Simulation summary

compound; symmetry; case; theory; remark; substitutional energy [eV]
Ag6GeSO8; I41/amd, #141; cadmium at the silver position (4-fold site), 1 of 12 replaced; hybrid DFT (HSE06); doubtful: it includes the strain energy of another functional's geometry; -0.9
fergusonite lanthanum niobate; C2/c, #15; yttrium at the lanthanum position, 1 of 4 replaced; DFT-PBEsol; -; 0.0